Calculated properties

- ScNi₄Ga intermetallic (F-43m): SCAN density of electronic states g(E) within roughly 0.4 eV on either side of the Fermi level 0.730 states/eV per atom
- Nb₂RhCo intermetallic (P4/mmm), neutral Co vacancy (VCo), 32-atom cell: DFT (r2SCAN) density of electronic states g(E) within roughly 0.4 eV on either side of the Fermi level 0.980 states/eV per atom
- hafnium nickel germanide (Hf₄NiGe) (I422), neutral Hf-on-Ni antisite defect (HfNi), 24-atom cell: hybrid DFT (HSE06) density of electronic states g(E) within roughly 0.4 eV on either side of the Fermi level 0.750 states/eV per atom
- ordered ScTe₀.₇₅S₂.₂₅ (Cm): rev-vdW-DF2 density of electronic states g(E) within roughly 0.4 eV on either side of the Fermi level 0.206 states/eV per atom, E_mix (ref. ScTe₃ and ScS₃, both Cmcm) -49.95 meV per atom
- CrB-type ScSi, Pb-for-Sc substitution (PbSc), 1 in 14: DFT (LDA) density of electronic states g(E) within roughly 0.4 eV on either side of the Fermi level 0.548 states/eV per atom
- PtAu4Ag (Cmc21): optPBE-vdW density of electronic states g(E) within roughly 0.4 eV on either side of the Fermi level 0.349 states/eV per atom
- ordered Sn₀.₅Ge₀.₂₅Si₀.₂₅ (Cm), neutral Ge-on-Si antisite defect (GeSi) (site 1 of 3), 24-atom cell: DFT (r2SCAN) (remark: doubtful: the average over energy may be far from the value at the Fermi level itself, and can even change the other way) density of electronic states g(E) within roughly 0.4 eV on either side of the Fermi level 0.044 states/eV per atom
- yttrium zinc nickel germanide (YZnNiGe₂) (I-4m2): r2SCAN+SOC density of electronic states g(E) within roughly 0.4 eV on either side of the Fermi level 0.238 states/eV per atom
- Hf₃Fe₈Sn intermetallic (Cm), Cu-for-Fe substitution (CuFe) (site 2 of 4), 1 in 24: GAM density of electronic states g(E) within roughly 0.4 eV on either side of the Fermi level 0.668 states/eV per atom, spin polarization ratio near the Fermi energy -27.96 %, net spin magnetic moment per cell 45.46 μB, maximum spin magnetic moment on a single atom 2.307 μB
- titanium tantalum vanadium carbide (TiTa₂V₃C₃) (P3m1): DFT (PBEsol) density of electronic states g(E) within roughly 0.4 eV on either side of the Fermi level 0.658 states/eV per atom
- RhCo₅Ni₄ intermetallic (P1): hybrid DFT (HSE06) (remark: doubtful: the cell isn't fully relaxed) density of electronic states g(E) within roughly 0.4 eV on either side of the Fermi level 0.298 states/eV per atom, spin polarization ratio near the Fermi energy -28.03 %, maximum spin magnetic moment on a single atom 2.277 μB
- TiRhCo₂ intermetallic (P4/mmm), neutral Ti vacancy (VTi), 32-atom cell: r2SCAN+rVV10 density of electronic states g(E) within roughly 0.4 eV on either side of the Fermi level 0.747 states/eV per atom, spin polarization ratio near the Fermi energy -65.95 %, net spin magnetic moment per cell 24.85 μB, maximum spin magnetic moment on a single atom 1.789 μB
- WFe₄Al intermetallic (F-43m): rSCAN density of electronic states g(E) within roughly 0.4 eV on either side of the Fermi level 0.621 states/eV per atom, spin polarization ratio near the Fermi energy 22.62 %, maximum spin magnetic moment on a single atom 2.375 μB
- Mg₃Y₃Au₂Ga intermetallic (P-62m), neutral Ga self-interstitial (Gaᵢ), 27-atom cell: hybrid DFT (HSE06) density of electronic states g(E) within roughly 0.4 eV on either side of the Fermi level 0.450 states/eV per atom
- L12 TiPt₃: MN15-L density of electronic states g(E) within roughly 0.4 eV on either side of the Fermi level 0.609 states/eV per atom
- Ta2CrC3 (P-3m1): r2SCAN+rVV10 density of electronic states g(E) within roughly 0.4 eV on either side of the Fermi level 0.286 states/eV per atom, spin polarization ratio near the Fermi energy 10.69 %, maximum spin magnetic moment on a single atom 2.319 μB